Simulation summary

Within DFT-r2SCAN, a free-standing [2-1-10] nanowire (d = 1.16 nm) of hexagonal titanium (Ti) (space group No. 194) (18-atom repeat unit, axial transport at 300 K, atomic-sphere projection) (remark: partly reconstructed from the ideal cut; a lower magnetic state may have been missed; magnetic here, unlike the bulk, perhaps spuriously) is found to have a proportion of the total ballistic conductance G_bal on atoms with reduced coordination of 71.0 %.

A surface O atom (bonded to Zn and Ga, and to Ta of the adsorbate; 0.6 Å below the adsorbate-free surface's top heavy atom) beside the adsorbed product of the step O-Ta(NMe2)4* + H2O → O-Ta(NMe2)3(OH)* + HNMe2 (earlier: Ta(NMe2)5 binds at O-H and loses NMe2 as HNMe2) on a-InGaZnO4 (6.9 OH/nm²) (areal coverage of 0.86 per square nanometer) was studied in PBEsol ΔSCF on r2SCAN+rVV10 geometries (remark: its lab check passed, but had no case like this; one small patch, and a learned potential made the glass; the surface is metastable, as it has a lower form; the product may have lower forms), where its E_B(O 1s) (adsorbate-free surface E_vac = 0, calibrated to one experimental line) equals 534.97 eV and its oxygen 1s core-electron binding energy shift (ΔCEBE) from the same level in the substrate equals 0.33 eV.

Within r2SCAN+rVV10, polar o-ZrO2 (Pca21) with 12.5% Al on the cation sublattice in adjacent-site clusters and 3.12% compensating vacancies on the O sublattice (no applied stress, Zr28Al4O62 model cell, single-domain crystal, axis convention: 1 the longest axis, 3 parallel to P on the fluorite-referenced branch) (remark: not checked against measurements; uncertain, as one strain is very soft) is found to have a piezoelectric coefficient d33 of -6.8 pm/V, a piezoelectric coefficient d31 of -7.0 pm/V, a piezoelectric coefficient d32 of -7.3 pm/V, a piezoelectric coefficient d15 of -4.2 pm/V and a piezoelectric coefficient d24 of 4.9 pm/V.

Within DFT-r2SCAN, the nitrogen-nitrogen pair (N_{O}–N_{O}) in α-quartz germanium dioxide (charge +1, C1 symmetry, local vibrational mode: the 5th highest of 5, in a phonon gap) (remark: its lab check passed, but had no case like this) is found to have a harmonic isotopic shift on replacing both ¹⁴N atoms of the defect with ¹⁵N of -7.4 cm^-1.

Within DFT-PBEsol, the band of the Si-O stretch of OH bonded to Hf and Si (one mode per cell) at the reacting site after the step O-H* + O-Hf(OH)3* → (O)2Hf(OH)2* + H2O (earlier: HfCl4 binds at O-H and loses Cl as HCl, then H2O replaces the grafted group's Cl with OH, releasing HCl (three times)) on amorphous SiO2 with a surface OH density of 4.1 nm⁻² (1.5 nm² per periodic cell) (remark: one small patch, and a learned potential made the glass; the product may have lower forms) is found to have a bond length averaged over the stretching bonds of 1.674 angstrom.

Within DFT-HSE06, the carbon-hafnium pair (C_{O}–Hf_{Zr}) in monoclinic zirconia (space group No. 14) (charge +1, spin 1/2, on the O site with 3 Zr at a mean 2.09 Å, about C1 symmetry, nucleus: C with 1 O at 1.44 Å, 1 Zr at 2.15 Å and 1 Hf at 2.22 Å, part of the defect and with the most spin) is found to have an A(¹³C) principal value (smallest in magnitude) of 16.8 MHz, an intermediate-magnitude principal value of the ¹³C hyperfine tensor of 24.3 MHz, a principal ¹³C hyperfine coupling constant of largest magnitude of 208 MHz and a part of the ¹³C hyperfine constant a_iso due to core-electron spin polarization of -71.4 MHz.

Within r2SCAN+rVV10, layered hexagonal phase of AlN containing zinc at 16.7% and zirconium at 16.7% of the cation sites, constrained to stay flat (lattice-matched in plane to wurtzite (0001), biaxially strained by +2%, one SQS supercell (Al32Zn8Zr8N48)) is found to have a Q_Bader(Al), mean of 2.52 e, a Q_Bader(Zn), mean of 1.12 e, a Q_Bader(Zr), mean of 2.29 e and a Q_Bader(N), mean of -2.25 e.

Within DFT-HSE06, Al on Mg's site next to a vacancy of Mg in MgO (space group Fm-3m) (in its lowest form at each charge) (remark: the supercell may bias an open shell's anisotropy; not checked against measurements) is found to have a lowest principal value of the defect elastic dipole, q = +1, Fermi energy at the valence-band maximum (expansion positive) of -3.7 eV, an intermediate principal component of the defect elastic dipole in charge state +1, Fermi energy at the valence-band maximum, positive for a defect that expands the host of -2.3 eV and a maximum eigenvalue of the elastic dipole tensor P_ij for q = +1 and E_F = E_VBM (positive = expansive) of -0.1 eV.

Within binary-encounter-Bethe (BEB) theory on G0W0 levels//ωB97X-D3(BJ), gaseous SiMe3 (name: trimethylsilyl radical) (remark: not checked against measurements) is found to have a total electron impact ionisation cross-section at 8 eV of 0.0774 Å², a total electron impact ionisation cross-section at 10 eV of 0.443 Å², a total electron impact ionisation cross-section at 12 eV of 0.963 Å², a total electron impact ionisation cross-section at 15 eV of 2.31 Å², a total electron impact ionisation cross-section at 20 eV of 5.65 Å² and a total electron impact ionisation cross-section at 30 eV of 10.1 Å².

Hg on Si's site in zinc-blende SiGe (space group F-43m) (an ordered alloy, charge 0, spin 1, about C3v symmetry, nucleus: Ge with 3 Si at 2.37 Å and 1 Hg at 2.49 Å, 4.23 Å from the atom with the most spin) was studied in DFT-HSE06 (remark: the ground state is unsure; the isotropic part lacks core polarization), where its principal HFCC A(⁷³Ge), smallest in magnitude equals 6.01 MHz, its intermediate-magnitude principal value of the ⁷³Ge hyperfine tensor equals 6.01 MHz and its ⁷³Ge principal hyperfine coupling constant (largest in magnitude) equals 7.48 MHz.

Within DFT-r2SCAN, a gold atom occupying a tungsten lattice site in monoclinic tungsten trioxide (WO3) (space group No. 14) (remark: the spin is unsure) is found to have a no. of unpaired e⁻ (charge 0) of 1, a no. of unpaired e⁻ (charge -1) of 0.0, a no. of unpaired e⁻ (charge -3) of 0.0 and a local magnetic moment on the Au atom in charge state 0, within its PAW sphere of 0.01 Bohr magnetons.

the polar Pca2₁ phase of Hf0.5Zr0.5O2 with 6.25 cat.% Mg and 12.5 cat.% Nb (zero stress, single Hf13Zr13Nb4Mg2O64 SQS, single domain, axis 1 ∥ long axis, axis 3 ∥ P (fluorite reference)) was studied in DFT-PBEsol (remark: not checked against measurements), where its stiffness matrix element C44 equals 79 GPa, its stiffness matrix element C55 equals 79 GPa and its stiffness matrix element C66 equals 116 GPa.

Within DFT-PBEsol, polar orthorhombic (Pca21) Hf0.5Zr0.5O2 with La on 12.5% of the cation sites and Mo on 6.25% of the cation sites (stress-free, one quasi-random Hf13Zr13La4Mo2O64 cell) (remark: not checked against measurements; uncertain, as one strain is very soft) is found to have a bulk modulus (Voigt–Reuss–Hill average) of 172 GPa and a modulus of rigidity (Hill average) of 77 GPa.

Within ωB97X-D3(BJ), the entrance-channel complex of the gas-phase Nb(NH2)3Cl2 + NH3 → Nb(NH2)4Cl + HCl protolysis (spin singlet) is found to have a Nb–Cl distance (bond broken in the reaction) of 2.43 angstrom, a Nb–Cl Mayer BO (bond cleaved in the reaction) of 0.90, a H–N distance (bond broken in the reaction) of 1.02 angstrom, a H–N Mayer BO (bond cleaved in the reaction) of 0.96, a r(Nb–N) for the bond made in the reaction of 2.37 angstrom and a Mayer bond order of the new Nb–N bond made by the reaction of 0.39.

an extra W atom in amorphous In2O3 (Fermi level at mid-gap) was studied in DD-PBE0 on r2SCAN geometries (remark: not checked against measurements; a learned potential made the glass; the cell was lower at charge +4 and +5, which isn't counted), where its equilibrium charge state equals 6 e.

Within LAK on r2SCAN geometries, a Ga atom (bonded to 4 O; 3.58 Å from the defect) at interstitial H (charge -1; as H on metal; nearest metals Ga at 1.7 Å, In at 1.9 Å, In at 2.9 Å, In at 3.2 Å and Ga at 3.6 Å) in amorphous In-Ga oxide (In:Ga = 2:1) (remark: such values missed their lab check; a learned potential made the glass; usually not the lowest form at this charge) is found to have a quadrupole interaction constant C_Q of the ⁷¹Ga nucleus of 24.3 MHz.

The manganese-phosphorus pair (Mn_{Ga}–P_{N}) in α-gallium nitride (charge 0, spin 2, about C3v symmetry, nucleus: N with 4 Ga at 1.98 to 2.01 Å, 2.65 Å from the atom with the most spin) was studied in DFT-HSE06, where its smallest-magnitude principal value of the ¹⁴N hyperfine tensor equals 0.87 MHz, its intermediate-magnitude principal value of the ¹⁴N hyperfine tensor equals 0.87 MHz, its A(¹⁴N) principal value (largest in magnitude) equals 1.53 MHz and its core-polarization contribution to the ¹⁴N isotropic hyperfine coupling constant equals -0.09 MHz.

Within DFT-HSE06, Zn on Al's site next to a vacancy of O in α-Al2O3 (space group R-3c) (charge 0, spin 1/2, about C1 symmetry, nucleus: Al with 5 O at 1.80 to 1.96 Å, 3.33 Å from the atom with the most spin) is found to have a ²⁷Al quadrupolar coupling constant of 5.01 MHz, an EFG asymmetry (V_xx − V_yy)/V_zz of 0.34, a net unpaired spin inside the atomic Voronoi polyhedron of 0.105 electrons, a PAW-sphere s spin population of the atom of 0.004 electrons, an integrated p spin density inside the atomic PAW sphere of 0.010 electrons and a d-projected spin magnetization within the atom's PAW sphere of 0.008 electrons.

Within DFT-r2SCAN, Si-doped Ir Σ5 (210)[001] symmetric tilt grain boundary (fcc) (solute swapped for an Ir atom 0.7 Å from the plane of the boundary, one per 0.83 nm² of boundary area) (remark: this method missed its lab check; the solute relaxes over 1 Å off that site) is found to have an E_seg vs. substitutional solute in bulk Ir (E_seg < 0: segregation favored) of -0.32 eV.

the reaction Ru(cymene)(chd)(g) + 23/2 O3(g) → Ru(s) + 16 CO2(g) + 17/2 H2(g) + 5/2 H2O(g) (chd: 1,3-cyclohexadiene, cymene: p-cymene) was studied in rev-vdW-DF2 (remark: this method missed its lab check, putting depositions too far uphill), where its ΔE_elec of reaction equals -82.91 eV, its Gibbs free energy of reaction at 200 °C and 1 bar partial pressure of each gas equals -93.00 eV, its Gibbs free energy of reaction at 300 °C and 1 bar partial pressure of each gas equals -94.88 eV and its Gibbs free energy of reaction at 400 °C and 1 bar partial pressure of each gas equals -96.76 eV.

An O atom (bonded to 2 In and 1 Ga at 1.81 to 2.18 Å) in non-crystalline In–Ga–Zn oxide with [In]:[Ga]:[Zn] = 2:1:2 (quenched structure 5, no defects) was studied in r2SCAN with semicore states (remark: such values missed their lab check; a learned potential made the glass), where its ¹⁷O quadrupolar coupling constant C_Q equals 4.68 MHz.

Cleavage on the (011) plane of PtSi (space group Pnma) (MnP-type structure, axes b < a < c, cut between atomic planes 1.03 Å apart, with Si outermost on both sides) was studied in DFT-r2SCAN (remark: in r2SCAN the structure is unstable, or nearly so, even before it's strained), where its number of broken bonds per unit area equals 30.7 per nm².

A Zn atom (bonded to 4 O; 2.90 Å from the defect) at an O vacancy with one H 2.9 Å away (charge -1; as H on metal; the missing O was bonded to 4 Zn; the metals nearest to the vacant site are Zn at 1.1 Å, Zn at 1.6 Å, Zn at 2.2 Å, Zn at 3.2 Å and Zn at 3.3 Å) in amorphous In-Ga-Zn oxide (In:Ga:Zn = 1:1:4) was studied in LAK on r2SCAN geometries (remark: such values missed their lab check; a learned potential made the glass; metals trap two of the electrons, and in HSE06 such forms are almost never as stable as charge +1; includes a lasting rearrangement of the glass), where its ⁶⁷Zn NMR quadrupolar coupling parameter C_Q equals 20.2 MHz.

An ordered alloy with N on 1 of 8 As sites in GaAs (space group F-43m) (neutral Ga8As7N cell of symmetry F-43m, in tension along [111], other stresses relaxed) was studied in RPBE (remark: the structure may change to another form before the highest stress), where its true tensile stress σ at ε = 5.3% equals 2.18 GPa, its true tensile stress σ at ε = 7.8% equals 3.65 GPa, its true tensile stress σ at ε = 10.3% equals 5.12 GPa, its true tensile stress σ at ε = 12.8% equals 6.34 GPa, its true tensile stress σ at ε = 15.3% equals 7.15 GPa and its true tensile stress σ at ε = 17.8% equals 7.33 GPa.